Simulation summary

Task: estimate the r²SCAN result for VCoPtPd [I-4m2] (remark: doubtful).
Answer: density of states N(E) averaged over approximately E$_{F}$ ± 0.4 eV 0.671 states/eV per atom, spin polarization near the Fermi level -54.37 % and highest spin magnetic moment among all atomic sites 1.879 μ_B

Task: estimate the r2SCAN+SOC result for a neutral Ba vacancy (8-fold site) in Ba2Ti2O5 [P4/mmm] (36-atom cell).
Answer: density of states N(E) averaged over approximately E$_{F}$ ± 0.4 eV 0.382 states/eV per atom

Q: What does GGA-PBEsol give for the $\mathrm{V_{Al}}^{0}$ defect (site 1 of 3) in Al$_{4}$Ca$_{2}$PdZn$_{3}$ [P$\bar{4}$m2, tetragonal] (supercell size: 30 atoms)?
A: The density of states N(E) averaged over approximately E$_{F}$ ± 0.4 eV is 0.490 states/eV per atom.

Q: What does HSE06 give for Cd substituting for Al (4-fold site) in SrAl [Cmcm] (1 in 16)?
A: The density of states N(E) averaged over approximately E$_{F}$ ± 0.4 eV is 0.580 states/eV per atom.

Task: estimate the GGA-PBEsol result for the $\mathrm{Pb_{Sn}}$ defect in Bi$_{2}$SnZn [I$\bar{4}$2d, tetragonal] (site fraction 1/8).
Answer: density of states N(E) averaged over approximately E$_{F}$ ± 0.4 eV 0.173 states/eV per atom

Q: What does r²SCAN give for As$_{2}$HfNi$_{2}$ [P$\bar{3}$m1, trigonal]?
A: The density of states N(E) averaged over approximately E$_{F}$ ± 0.4 eV is 0.581 states/eV per atom.

Task: estimate the mBEEF result for the $\mathrm{Ru_{Ir}}$ defect in Ir$_{2}$MgMo [P4/mmm, tetragonal] (site fraction 1/16).
Answer: density of states N(E) averaged over approximately E$_{F}$ ± 0.4 eV 0.597 states/eV per atom

Q: What does HISS give for Ir$_{2}$Ta [Pnma, orthorhombic]?
A: The density of states N(E) averaged over approximately E$_{F}$ ± 0.4 eV is 0.296 states/eV per atom.

Task: estimate the r²SCAN result for Y substituting for Sc (next to 2 Hf and 10 Sc) in Sc7Hf2 [P-31m] (14.3% Y).
Answer: density of states N(E) averaged over approximately E$_{F}$ ± 0.4 eV 1.462 states/eV per atom

Q: What does GGA-PBEsol give for the $\mathrm{P_{Zn}}$ defect in O$_{4}$V$_{2}$Zn [I4$_{1}$/amd, tetragonal] (site fraction 1/4) (remark: not the ground state)?
A: The density of states N(E) averaged over approximately E$_{F}$ ± 0.4 eV is 0.435 states/eV per atom, the spin polarization near the Fermi level is 52.86 %, the net μ$_{spin}$ per cell is 9.304 μ_B and the highest spin magnetic moment among all atomic sites is 1.749 μ_B.

Q: What does optB88-vdW give for the $\mathrm{V_{Mo}}^{0}$ defect in Mo$_{3}$Ni [Pm$\bar{3}$n, cubic] (supercell size: 32 atoms)?
A: The density of states N(E) averaged over approximately E$_{F}$ ± 0.4 eV is 1.086 states/eV per atom.

Q: What does LDA give for CoRhTa$_{2}$ [Pmmm, orthorhombic]?
A: The density of states N(E) averaged over approximately E$_{F}$ ± 0.4 eV is 0.910 states/eV per atom.

Q: What does r²SCAN give for the $\mathrm{V_{N}}^{0}$ defect in AuNSr$_{6}$ [C2/m, monoclinic] (supercell size: 32 atoms)?
A: The density of states N(E) averaged over approximately E$_{F}$ ± 0.4 eV is 0.769 states/eV per atom.

Q: What does r2SCAN+rVV10 give for the $\mathrm{Fe_{Cu}}$ defect (site 3 of 3) in Cu$_{2}$IrMg$_{3}$ [P$\bar{3}$m1, trigonal] (site fraction 1/12) (remark: doubtful)?
A: The density of states N(E) averaged over approximately E$_{F}$ ± 0.4 eV is 0.343 states/eV per atom.

Task: estimate the optPBE-vdW result for AlC$_{3}$RuTi$_{5}$ [R3m, rhombohedral].
Answer: density of states N(E) averaged over approximately E$_{F}$ ± 0.4 eV 0.478 states/eV per atom

Q: What does SCAN+rVV10 give for the $\mathrm{S_{i}}^{0}$ defect in P$_{3}$SSc$_{8}$Te$_{3}$ [R$\bar{3}$m, rhombohedral] (supercell size: 30 atoms)?
A: The density of states N(E) averaged over approximately E$_{F}$ ± 0.4 eV is 0.455 states/eV per atom.